Al3NP2 (P6_3mc) was studied in HSE06, where its computed largest energy gap near the Fermi level equals 0.933 eV and its computed energy gap between occupied and unoccupied states equals 0.933 eV.
A neutral B-site vacancy (V(B)) in a sheet of BSe (36-site supercell, μ_B at the B-rich limit) was studied in TM (remark: doubtful: it includes the strain energy of another functional's geometry), where its defect formation energy equals 1.91 eV.
ThBrCl (P21/m) was studied in rVV10, where its computed band gap equals 0.00 eV.
a (11-20)-oriented SrSnTeO6 surface (P312) (5.3-Å-thick slab) was studied in HSE06, where its EA equals 3.53 eV.
Within vdW-DF2, Sn substituting for Ge in Sr2ZrGeO6 (Fm-3m) (1 in 4) is found to have an energy of substitution of 0.46 eV.
a (100)-oriented TaPd2Cu surface (I4/mmm) (5.8-Å-thick slab) was studied in r²SCAN+SOC, where its WF equals 4.76 eV.
A neutral Sr-site vacancy (V(Sr)) in NaSrAs (F-43m) (supercell size: 24 atoms) was studied in r2SCAN, where its computed largest energy gap near the Fermi level equals 1.390 eV and its computed energy gap between occupied and unoccupied states equals 0.000 eV.
MgCd2S2Te (Cm) was studied in PBEsol, where its K0 equals 52 GPa.
A Pd-for-Au substitution (Pd(Au)) (site 1 of 2) in Au3Ag12Cu (P4/mmm) (substituted fraction x = 1/6) was studied in optPBE-vdW, where its DOS near EF (about ±0.4 eV) equals 0.293 states/eV per atom.
Within HSE06, a Zn-for-Au substitution (Zn(Au)) in AuCuF6 (R-3) (substituted fraction x = 1/4) is found to have a computed energy gap between occupied and unoccupied states of 0.000 eV, a total spin magnetic moment of the cell of 3 μB and a max. atomic spin moment ms of 1.025 μB.
Within PET-OMat-S (machine-learned potential), Cs2NaTiCl6 (Fm-3m) is found to have a K0 of 20 GPa.
The (100) surface of LaNb2Al4 (I4/mmm) (14.0 Å film) was studied in r²SCAN+SOC, where its DOS near EF (about ±0.2 eV) equals 0.655 states/eV per atom.
Au8Zn2Sn (C2/m) was studied in HSE06 (remark: doubtful: it includes the strain energy of another functional's geometry), where its ΔHf equals -0.12 eV per atom.
A neutral Al-on-V antisite in AlVO4 (Pnc2) (24-atom cell) was studied in PBEsol, where its computed energy gap between occupied and unoccupied states equals 0.000 eV.
Within r2SCAN, an Au-for-Cu substitution (Au(Cu)) in Y5CuTe4 (I4/m) (substituted fraction x = 1/4) is found to have a DOS near EF (about ±0.4 eV) of 0.505 states/eV per atom.
Within MS-PBEl, a (010) slab of Sc4FeGa (thickness t ≈ 12 Å (ordered-cell indices), Ti substitution at the outermost Sc sites) is found to have a computed band gap of 0.00 eV.